Calculated properties

low-density amorphous InGaZnO₄ (4.75 g/cm³), Ga atom (with a share of the trapped electrons; neighbours O at 1.82, 1.91 and 2.03 Å; nearest metal Zn at 2.49 Å; 2.35 Å from the defect) at an O vacancy (charge 0; the missing O was bonded to 2 Ga and 1 Zn; nearest metals Ga at 2.1 Å, Ga at 2.4 Å, Zn at 2.6 Å, In at 3.6 Å and In at 3.6 Å) by LAK on r2SCAN geometries (remark: such values missed their lab check; a learned potential made the glass) → ⁷¹Ga C_Q -27.6 MHz, electric-field-gradient (EFG) asymmetry η 0.64